Calculated properties

Crystal  Space group  Theory  Result
K2CdSn  Cmcm  HSE06, on r²SCAN's cells  pressure coefficient of the HSE06 band gap -49.3 meV per GPa
IK₃Na₂Se₄  R3m  HSE06, on r²SCAN+rVV10's cells  pressure coefficient of the HSE06 band gap -0.2 meV per GPa
AgCl₆InRb₂ double perovskite  -  HSE06, on r²SCAN+rVV10's cells  pressure coefficient of the HSE06 band gap -35.8 meV per GPa
double perovskite Cs2AgAsCl6  Fm-3m  HSE06, on r²SCAN's cells  pressure coefficient of the HSE06 band gap -84.4 meV per GPa
Br₃CsMg  Pm-3m  HSE06, on r²SCAN+rVV10's cells  pressure coefficient of the HSE06 band gap 129.1 meV per GPa
Cl₆Cs₂SbTl  Fm-3m  HSE06, on r²SCAN+rVV10's cells  pressure coefficient of the HSE06 band gap -307.2 meV per GPa
K3CuTe2  R32  HSE06, on r²SCAN's cells  pressure coefficient of the HSE06 band gap 162.8 meV per GPa
mixed-valence perovskite AuCsI₃  -  HSE06, on r²SCAN's cells  pressure coefficient of the HSE06 band gap -394.0 meV per GPa
InPaF6  P-6  HSE06, on r²SCAN's cells  pressure coefficient of the HSE06 band gap -365.5 meV per GPa; derivative of the HSE06 energy gap with respect to the logarithm of the volume 4.31 eV
AgAs₂LiS₄  P1  HSE06, on r²SCAN's cells  pressure coefficient of the HSE06 band gap -134.0 meV per GPa
Rb3OBr  Pm-3m  HSE06, on r²SCAN's cells  pressure coefficient of the HSE06 band gap 58.3 meV per GPa; derivative of the HSE06 energy gap with respect to the logarithm of the volume -1.13 eV
AcK₃O₃  Pm-3m  HSE06, on r²SCAN's cells  pressure coefficient of the HSE06 band gap -17.2 meV per GPa; derivative of the HSE06 energy gap with respect to the logarithm of the volume 1.05 eV